Simulation summary

We ran a photodiode's simulation (drift-diffusion, with HSE06's gap and carriers and r2SCAN+rVV10's spectrum) on TiNBr (P4/nmm) (wavelength: 850, thickness: 1500, diameter: 30, bias: 3, gap: HSE06, bands: hse06) and found that its quantum efficiency at 850 nm is 92 % and its saturation current density is 2807.8 A/cm².